Calculations on the (010) facet of orthorhombic CuGeHf (space group Pnma, no. 62) with PET-MAD yield a machine learning force field (MLFF) energy of nondissociative CO adsorption at MLFF-relaxed geometries of -2.45 eV.